[HSE06 on r2SCAN+rVV10 geometries] 180° domain wall parallel to (21-30) in CuBr (wurtzite, P6_3mc), array of kinks spaced 2.5 cells apart on an IDB*, wall moves as the kinks move, -3% equibiaxial strain in the (0001) plane (remark: not checked against measurements; the cell's two walls may interact; the functionals may have ended in unlike forms of the wall; a lower form on the path isn't counted): γDW = 212.5 mJ/m²
[LDA on r2SCAN+rVV10 geometries] 180° domain wall parallel to (10-10) in Ga0.833La0.167N (wurtzite, P6_3mc), inversion domain boundary of zigzag IDB* type, one randomly generated alloy arrangement with 216 sites (remark: not checked against measurements): γDW = 218 mJ/m², average barrier to domain-wall displacement by one step with the wall constrained to stay planar = 483 mJ/m²